Computed values

With WC, we obtain for a (1 0 0)-oriented CoPt3 surface (I4/mmm) (3.8 Å film) a magnetic moment per atom of 0.8 μB/atom.
With HSEsol, we obtain for the (110) surface of MnRhTe (F-43m) (10.7 Å film) a workfunction of 4.6 eV.